[r²SCAN] Mn4Co3Ni in P4/mmm: bulk modulus K = 193 GPa
[HSE06] ZrHf2S in Cmcm: bulk modulus K = 130 GPa
[HSE06] VZrSb in I4/mmm, No. 139: bulk modulus K = 142 GPa
[PBEsol] HfPdAgAl in F-43m: bulk modulus K = 153 GPa
[PBEsol] Ga2La4O in I4/mmm, No. 139: bulk modulus K = 61 GPa
[PBEsol] Li2Ta2Se3S in P3m1: bulk modulus K = 80 GPa
[PBEsol] Sc5P4S in I4/mmm, No. 139: bulk modulus K = 105 GPa
[PET-OMat-S (machine-learned potential)] Pb2CdS3 in Immm: bulk modulus K = 54 GPa
[PET-OMat-S (machine-learned potential)] Mg2Zn2S3Te in R3m: bulk modulus K = 52 GPa
[SevenNet-0+D3(BJ) (machine-learned potential)] PdHf2S6 in P-1, No. 2 (remark: doubtful: it relaxed to a cell whose proportions differ from the given one's by over 8%): bulk modulus K = 54 GPa
[r²SCAN] Sc3Sb2Te in P-3m1, No. 164, at the lattice parameters of Y3Sb2Te: bulk modulus K = 33 GPa
[PET-OMat-S (machine-learned potential)] Al5NAs2P2 in R3m, No. 160: bulk modulus K = 82 GPa
[PET-OMat-S (machine-learned potential)] Fe2Co2Ga in R-3m: bulk modulus K = 165 GPa
[HSE06] TaRhNi2 in P4/mmm: bulk modulus K = 257 GPa
[PBEsol] In4AgI5 in R-3m, No. 166: bulk modulus K = 22 GPa
[SevenNet-l3i5 (machine-learned potential)] Ti2ZrSr3O9 in P-3m1, No. 164: bulk modulus K = 158 GPa
[r²SCAN] Zr6AuSn in Pm-3: bulk modulus K = 115 GPa
[PET-OMAD-S (machine-learned potential)] HgCd2Te3 in P3m1, No. 156: bulk modulus K = 40 GPa
[PBEsol] BiZrPt16 in C2/m, No. 12: bulk modulus K = 252 GPa
[PBEsol] Y4AsSb2Se in Imma, Imma order with 62% unlike pairs: bulk modulus K = 74 GPa
[r²SCAN] AlFe2Sc2 in Immm, No. 71: bulk modulus K = 80 GPa
[PET-MAD-S 1.6 (machine-learned potential)] In2Au2Mg2Sr in R-3m, No. 166: bulk modulus K = 49 GPa
[SevenNet-l3i5+D3(BJ) (machine-learned potential)] AlSiO3 in P-31m, No. 162: bulk modulus K = 116 GPa
[HSE06] TiSrH4 in R-3m, No. 166: bulk modulus K = 73 GPa
[PET-OMat-S (machine-learned potential)] Fe2VGe in I4/mmm, No. 139: bulk modulus K = 230 GPa
[PET-MAD-S 1.6 (machine-learned potential)] Ag3GeS4 in Pmn2_1, No. 31: bulk modulus K = 49 GPa
[PET-OMat-S (machine-learned potential)] Cu4Pt5Mo in P4/mmm, No. 123: bulk modulus K = 195 GPa
[PBEsol] MnWB in P4/mbm, on the lattice of MoWB: bulk modulus K = 141 GPa
[PET-MAD-S 1.6 (machine-learned potential)] Hf3Si5Ge in C2, No. 5, at the lattice parameters of Ti3Si5Ge: bulk modulus K = 213 GPa
[r²SCAN] BiGaTeO6 in P312: bulk modulus K = 152 GPa
[MACE-MPA-0 (machine-learned potential)] Y6CSb2S3 in C2/m, No. 12: bulk modulus K = 59 GPa
[PET-MAD-S 1.6 (machine-learned potential)] Mg5Ag6In in Immm: bulk modulus K = 67 GPa